At the r2SCAN+rVV10 level, a Cl atom (bonded to Al, and to Zr of the surface; one of 2 alike) of intact adsorbed AlCl3 on pristine (-111) facet of m-ZrO2 (surface concentration Γ = 0.75 nm⁻²) (remark: at best metastable, as a reacted form is lower) shows an internuclear distance of the chlorine-aluminum bond of 2.20 angstrom, a bond length between adsorbate Cl and surface Zr of 2.79 angstrom and a Δz above the uppermost heavy atom of the adsorbate-free surface of 1.8 angstrom.